DFT results

1. C8H5BrO3 (P21/c, #14): r2SCAN+rVV10 mean Bader basin volume (C) 8.9 Å³, mean Bader basin volume (H) 5.0 Å³, mean Bader basin volume (O) 16.8 Å³, mean Bader basin volume (Br) 33.7 Å³